First-principles data

Q: What does rev-vdW-DF2 give for AsS₂ (C2/m) (+1% uniaxial deformation along [010])?
A: The uniaxial stress, positive in tension is 0.718 GPa.

Task: estimate the r²SCAN+rVV10 result for C₃₂H₁₆B₂Co₂O₈ (P-1) (+2.4% uniaxial deformation along [100]).
Answer: uniaxial stress, positive in tension 0.275 GPa

Task: estimate the r2SCAN result for TiNb3Co7Cu (R3m) (-4.5% uniaxial strain along [11-20]).
Answer: uniaxial stress, positive in tension -15.67 GPa

Task: estimate the PBEsol result for intermetallic LaGa₆Al (P4/mmm) (+2% uniaxial deformation along [110]).
Answer: uniaxial stress, positive in tension -0.020 GPa

Q: What does SevenNet-l3i5 (machine-learned potential) give for intermetallic Co₂PtPd (P4/mmm) (uniaxially strained by +1% along [001], zero transverse strain)?
A: The uniaxial stress, positive in tension is 2.797 GPa.

Q: What does LDA give for CuInSn6 (R-3) (-2.4% uniaxial strain along [1-100])?
A: The uniaxial stress, positive in tension is 0.977 GPa.

Q: What does PBEsol give for CaRh₃Ge₂ (calcium rhodium germanide) (P6/mmm) (-3% uniaxial deformation along [0001])?
A: The uniaxial stress, positive in tension is -7.315 GPa.

Task: estimate the EAM (force field) result for intermetallic Mo₃Co₄Ni₅ (P4/mmm) (-0.75% uniaxial deformation along [110]).
Answer: uniaxial stress, positive in tension 0.152 GPa

Task: estimate the PET-OMAD-S (machine-learned potential) result for Ti4VIn3 (I4/mmm) (+3% uniaxial strain along [100], other dimensions held).
Answer: uniaxial stress, positive in tension 4.665 GPa

Q: What does PBEsol give for KNbS3 (Amm2) (-1.2% uniaxial strain along [001])?
A: The uniaxial stress, positive in tension is -0.444 GPa.

Task: estimate the r²SCAN+D3(BJ) result for C₁₀H₁₈Br₂N₄S₂Sn (P-1) (-1.2% uniaxial deformation along [010]).
Answer: uniaxial stress, positive in tension -0.278 GPa

Q: What does r2SCAN give for Pb₃Sn₃S₄Se₂ (P3m1) (-1% uniaxial deformation along [11-20])?
A: The uniaxial stress, positive in tension is -0.506 GPa.